Task: estimate the DFT-r2SCAN result for strontium platinum gallium silicide (SrPt2GaSi) (No. 129).
Answer: cell volume per atom 19.0 Å3/atom

Task: estimate the r2SCAN+rVV10 result for lithium thallium lead iodide (LiTlPbI4) (No. 11).
Answer: cell volume per atom 37.4 Å3/atom

Task: estimate the r2SCAN+rVV10 result for KYMnSe3 (Cmcm).
Answer: cell volume per atom 27.3 Å3/atom

Task: estimate the DFT-r2SCAN result for intermetallic Ca3Sn (No. 176).
Answer: cell volume per atom 31.7 Å3/atom